Task: estimate the ωB97X-D3(BJ) result for an intermediate of the gas-phase ligand exchange GaF3 + AlCl3 → GaClF2 + AlCl2F (singlet, with both the old and the new bonds).
Answer: Ga-F internuclear distance for the bond broken in going from reactants to products 1.93 Å, MBO(Ga–F) for the bond broken during the reaction 0.48, Al-Cl internuclear distance for the bond broken in going from reactants to products 2.29 Å, MBO(Al–Cl) for the bond broken during the reaction 0.68, separation of the gallium and chlorine atoms between which the reaction forms a bond 2.26 Å and MBO of the Ga–Cl bond that forms in the reaction 0.67

Q: What does PBE0-D3(BJ) give for gaseous GaFCl2?
A: The Ga-F bond length (central atom to ligand) is 1.725 Å, the Ga-Cl bond length (central atom to ligand) is 2.094 Å, the intrinsic atomic orbital partial charge on the central gallium is 1.10 e and the atoms-in-molecules (AIM) charge of the central Ga atom is 1.77 e.

Task: estimate the ωB97X-D3(BJ) result for the GaClF2···TiCl3F product complex formed by gas-phase ligand exchange between GaF3 and TiCl4 (singlet).
Answer: Ga-F internuclear distance for the bond broken in going from reactants to products 4.44 Å, MBO(Ga–F) for the bond broken during the reaction 0.00, Ti-Cl internuclear distance for the bond broken in going from reactants to products 4.66 Å, MBO(Ti–Cl) for the bond broken during the reaction 0.00, separation of the gallium and chlorine atoms between which the reaction forms a bond 2.11 Å and MBO of the Ga–Cl bond that forms in the reaction 1.19

Q: What does ωB97X-D3(BJ) give for the transition state for the gas-phase silylation reaction GaF3 + SiH2Cl2 → Ga(SiHCl2)F2 + HF (singlet path)?
A: The bond-breaking Ga···F distance is 1.92 Å, the Mayer bond order of the breaking Ga–F bond is 0.57, the bond-breaking H···Si distance is 1.87 Å, the Mayer bond order of the breaking H–Si bond is 0.39, the r(Ga–Si) for the bond being formed is 2.62 Å and the Ga–Si Mayer bond order (forming bond) is 0.49.

Q: What does ωB97X-D3(BJ) give for the reactant complex of the gas-phase silylation GaF3 + SiH2Cl2 → Ga(SiHCl2)F2 + HF (singlet)?
A: The Ga-F internuclear distance for the bond broken in going from reactants to products is 1.77 Å, the MBO(Ga–F) for the bond broken during the reaction is 0.87, the H-Si internuclear distance for the bond broken in going from reactants to products is 1.46 Å, the MBO(H–Si) for the bond broken during the reaction is 0.95, the separation of the gallium and silicon atoms between which the reaction forms a bond is 3.38 Å and the MBO of the Ga–Si bond that forms in the reaction is 0.00.

Q: What does PBE0-D3(BJ) give for gaseous GaF3(PH3)?
A: The Ga-F bond length (central atom to ligand) is 1.746 Å, the Ga-P bond length (central atom to ligand) is 2.476 Å, the intrinsic atomic orbital partial charge on the central gallium is 1.36 e and the atoms-in-molecules (AIM) charge of the central Ga atom is 1.98 e.

Task: estimate the ωB97X-D3(BJ) result for the transition state of the gas-phase ligand metathesis of GaF3 with BH3 yielding GaHF2 and BH2F (singlet path, step 2 of 2).
Answer: Ga-F internuclear distance for the bond broken in going from reactants to products 2.17 Å, MBO(Ga–F) for the bond broken during the reaction 0.23, B-H internuclear distance for the bond broken in going from reactants to products 1.92 Å, MBO(B–H) for the bond broken during the reaction 0.21, separation of the gallium and hydrogen atoms between which the reaction forms a bond 1.58 Å and MBO of the Ga–H bond that forms in the reaction 0.75

Q: What does ωB97X-D3(BJ) give for gaseous GaF2Br⁻ (doublet, anion of: bromodifluorogallium)?
A: The gallium–fluorine distance (centre to ligand) is 1.819 Å, the gallium–bromine distance is 2.427 Å, the angle Br-Ga-F is 107 ° and the F-Ga-F bond angle is 106 °.

Q: What does ωB97X-D3(BJ) give for the Ga(C2H5)F2···Al(C2H5)2F product complex formed by gas-phase ligand exchange between GaF3 and Al(C2H5)3 (singlet)?
A: The Ga-F internuclear distance for the bond broken in going from reactants to products is 1.94 Å, the MBO(Ga–F) for the bond broken during the reaction is 0.48, the Al-C internuclear distance for the bond broken in going from reactants to products is 4.23 Å, the MBO(Al–C) for the bond broken during the reaction is 0.00, the separation of the gallium and carbon atoms between which the reaction forms a bond is 1.94 Å and the MBO of the Ga–C bond that forms in the reaction is 1.07.

Q: What does ωB97X-D3(BJ) give for the activated complex in the gas-phase protolytic reaction between GaF3 and HCl that yields GaClF2 and HF (singlet path)?
A: The bond-breaking Ga···F distance is 1.86 Å, the Mayer bond order of the breaking Ga–F bond is 0.69, the bond-breaking H···Cl distance is 1.44 Å, the Mayer bond order of the breaking H–Cl bond is 0.66, the r(Ga–Cl) for the bond being formed is 2.36 Å and the Ga–Cl Mayer bond order (forming bond) is 0.58.

Q: What does ωB97X-D3(BJ) give for gaseous GaFBr⁻ (singlet, anion of: bromofluorogallium)?
A: The gallium–fluorine distance is 1.855 Å, the gallium–bromine distance is 2.579 Å and the angle Br-Ga-F is 97 °.

Task: estimate the PBE0-D3(BJ) result for gaseous GaF3(OMe2).
Answer: Ga-F bond length (central atom to ligand) 1.746 Å, Ga-O bond length (central atom to ligand) 1.998 Å, intrinsic atomic orbital partial charge on the central gallium 1.49 e and atoms-in-molecules (AIM) charge of the central Ga atom 2.10 e

Q: What does ωB97X-D3(BJ) give for the gas-phase ligand exchange GaF3 + AlH3 → GaHF2 + AlH2F?
A: The bond length r(Ga–F) (reactant 1, reacting bond) is 1.73 Å, the Mayer bond index for the Ga-F bond that reacts in the first reactant is 1.06, the q_Hirshfeld(Ga) in the first reactant is 0.83 e, the Al–H interatomic distance for the bond undergoing reaction in the second reactant is 1.59 Å, the Mayer bond order of the reacting Al-H bond in the second reactant is 0.95 and the Hirshfeld (stockholder) charge of aluminum in the second reactant is 0.49 e.

Task: estimate the ωB97X-D3(BJ) result for gaseous GaFBr2⁻ (doublet, anion of: dibromofluorogallium).
Answer: gallium–fluorine distance 1.813 Å, gallium–bromine distance (centre to ligand) 2.412 Å, Br-Ga-Br bond angle 109 °, minimum Br-Ga-F angle 106 ° and maximum bond angle θ(Br-Ga-F) 107 °